First-principles data

ZnBe3Se4 in I-42m by HSE06 → ΔH_f -0.9 eV atom⁻¹
W4Fe3Co2Si3 in Amm2 by r²SCAN → ΔH_f -0.2 eV atom⁻¹
Cs₂Sn₂S₅ in #121 by HSE06 → calculated lowest direct bandgap 2.80 eV
ramsdellite TiO₂ by r2SCANh → ΔH_f -3.3 eV atom⁻¹; vs experiment: TiO2 (phase not stated): formation enthalpy = -939.7 kJ/mol, or -3.246 eV/atom (298.15 K)
MgGaSbTe in #160 by r2SCAN+rVV10 → calculated band gap 0.8 eV
Ga₂SeS₂ in #44 by PBE → ΔH_f -0.6 eV atom⁻¹
MnTaO3F in P41 by r2SCAN+U → largest altermagnetic splitting between spin-up and spin-down bands 0.29 eV, average AM spin splitting 0.075 eV
CrRuAs in #62 by r²SCAN → ΔH_f -0.3 eV atom⁻¹
CaCo4O5 in Pna21 by r2SCAN+U → total magnetic moment per atom 0.0 μB/atom
FeWO₄Cl in #129 by r2SCAN+rVV10 → mass density 4.93 g/cm³, energy relative to competing phases 50 meV per atom, cohesive energy of the solid 5.63 eV atom⁻¹
Li₄Ca₃F₁₀ in #139 by r²SCAN → total magnetic moment per atom 0.0 μB/atom
CsNaCuSb in #57 by r²SCAN → total magnetic moment per atom 0.0 μB/atom